Compound; Symmetry; Case; Functional; Remark; Result
CaH2PbO2Br2; Cm; -; MACE-MPA-0 (machine-learned potential); -; average volume per atom 19.2 A^3/atom
Sc5Pd4Au; P4/mmm; (110) surface, 9.2 Å film; r2SCAN+SOC; -; WF 3.55 eV
Au2SnSb; R-3m; (11-20) surface, 4.1 Å film; LDA; -; theoretical band gap 0.00 eV
Hg2U (10-10); P6/mmm; 13.2 Å film; WC; -; magnetization M 1.14 Bohr magnetons per atom
AlGaAg2Y; P4/nmm; -; r2SCAN; -; "a 4.178 angstrom; unit cell dimension c 11.27 angstrom; density ρ 6.779 g/cm^3; mean NN distance 2.682 angstrom; minimum atomic pair distance r_min 2.496 angstrom"
InCaO2Cl (100); C2/m; 10.8 Å film; HISS; -; electron affinity 3.73 eV
ZrSnTe4; Imma; neutral Te vacancy (next to 2 Sn and 1 Zr), 24-atom cell, from the pure elements; r2SCAN-L; doubtful: it includes the strain energy of another functional's geometry; E_form 0.53 eV
A15 AuNb3; -; Ge-on-Au substitution, 1 in 8; r2SCAN+rVV10; -; substitution energy -1.08 eV